First-principles data

Mn4Fe2GeSi (P-4m2) (-3.6% biaxial strain in the (001) plane) was studied in MACE-MPA-0 (machine-learned potential), where its E<sub>strain</sub> equals 13.91 meV atom⁻¹ and its mean in-plane stress (negative in compression) equals -4.356 GPa.

Within PET-OMat-S (machine-learned potential), Cd<sub>3</sub>Be<sub>2</sub>Se<sub>4</sub>Te (R3m) (+3% uniaxial deformation along [0001]) is found to have an E<sub>strain</sub> of 5.805 meV atom⁻¹ and a uniaxial tensile stress (negative in compression) of 2.400 GPa.

Within PET-OMAD-S (machine-learned potential), scandium bismuth sulfide (ScBiS<sub>3</sub>) (R3c) (biaxial ε<sub>∥</sub> = +2%, (0001) plane) is found to have an E<sub>strain</sub> of 5.358 meV atom⁻¹ and a mean in-plane stress (negative in compression) of 1.825 GPa.

Cu2ZnGeS2Te2 (C2) (+2.4% biaxial strain in the (001) plane) was studied in r2SCAN, where its E<sub>strain</sub> equals 8.282 meV atom⁻¹ and its mean in-plane stress (negative in compression) equals 2.392 GPa.

Within PBEsol, magnesium silver fluoride (Mg<sub>2</sub>AgF<sub>5</sub>) (Cmcm) (biaxial ε<sub>∥</sub> = +2%, (001) plane) is found to have an E<sub>strain</sub> of 3.941 meV atom⁻¹ and a mean in-plane stress (negative in compression) of 2.487 GPa.

ordered WSe<sub>1.25</sub>Te<sub>0.75</sub> (P3m1) (biaxially strained by +2% in the (0001) plane, cell otherwise fixed) was studied in PET-OMat-S+D3(BJ) (machine-learned potential), where its E<sub>strain</sub> equals 10.72 meV atom⁻¹ and its mean in-plane stress (negative in compression) equals 3.782 GPa.

monoclinic W<sub>18</sub>O<sub>49</sub> (biaxial ε<sub>∥</sub> = +1.5%, (001) plane) was studied in r2SCAN (remark: doubtful), where its E<sub>strain</sub> equals 8.987 meV atom⁻¹.

C<sub>18</sub>H<sub>10</sub>Cl<sub>2</sub>O<sub>2</sub>S<sub>2</sub> (P-1) (+0.75% uniaxial deformation along [100]) was studied in rVV10, where its E<sub>strain</sub> equals 0.021 meV atom⁻¹ and its uniaxial tensile stress (negative in compression) equals 0.080 GPa.

rubidium zinc gold telluride (RbZnAuTe<sub>2</sub>) (Cmme) (biaxial ε<sub>∥</sub> = +2.4%, (010) plane) was studied in r2SCAN, where its E<sub>strain</sub> equals 3.541 meV atom⁻¹ and its mean in-plane stress (negative in compression) equals 0.727 GPa.

Within PET-OMat-S (machine-learned potential), the Ta-Cr compound Ta<sub>11</sub>Cr (Cmmm) (biaxial ε<sub>∥</sub> = +0.8%, (100) plane) is found to have an E<sub>strain</sub> of 1.052 meV atom⁻¹ and a mean in-plane stress (negative in compression) of 1.234 GPa.

Within MACE-MPA-0 (machine-learned potential), chromium nitride (CrN) (P6<sub>3</sub>/mmc) ([1-100] axis strained by -3%, remaining dimensions unchanged) is found to have an E<sub>strain</sub> of 8.628 meV atom⁻¹ and a uniaxial tensile stress (negative in compression) of -12.57 GPa.

Within PET-OMAD-S+D3(BJ) (machine-learned potential), ilmenite-type ZnGeO<sub>3</sub> (strained +1.5% in shear between [1-100] and [0001]) is found to have an E<sub>strain</sub> of 0.197 meV atom⁻¹ and a shear stress component of 0.439 GPa.